Simulation summary

PBE+D3(BJ) gives BeBrCl (space group Ima2, orthorhombic) (under uniaxial strain of -1% in the [001] direction) (remark: doubtful) a harmonic mean of the directional hole effective masses of 3.287 m₀.

PBEsol predicts that PtPdF$_8$ (space group C2, monoclinic) (under uniaxial strain of +1% in the [100] direction) (remark: doubtful) has a harmonic mean of the directional hole effective masses of 3.323 m₀.

PBE+D3(BJ) predicts that BiSb3SeTe5 (space group R3m) (+1.5% uniaxial strain along [001]) (remark: doubtful: the gap is so narrow that the bands may be inverted) has a harmonic mean of the directional hole effective masses of 0.099 m₀.

r2SCAN+rVV10 predicts that 2H-molybdenum(IV) telluride (space group P6$_3$/mmc, hexagonal) (under uniaxial strain of +3.6% in the [1$\bar{1}$00] direction, other dimensions fixed) has a harmonic mean of the directional hole effective masses of 1.198 m₀, a strain energy per atom of 12.37 meV atom⁻¹ and a σ (uniaxial, tension positive) of 4.130 GPa.

LAK predicts that tetragonal ScCsTl2F6 (space group I4/m, tetragonal) (at 8 GPa) (remark: doubtful) has a harmonic mean of the directional hole effective masses of 1.947 m₀.

LDA predicts that orthorhombic Sb2PClI2 (space group Pmc21, orthorhombic) (at the lattice parameters of Sb2AsClI2) has a harmonic mean of the directional hole effective masses of 0.983 m₀.

r2SCAN gives ScPb$_2$NbO$_6$ (space group Amm2, orthorhombic) a harmonic mean of the directional hole effective masses of 0.619 m₀.

GLLB-SC predicts that BaTiSe2H2 (space group Pmm2) has a harmonic mean of the directional hole effective masses of 0.421 m₀.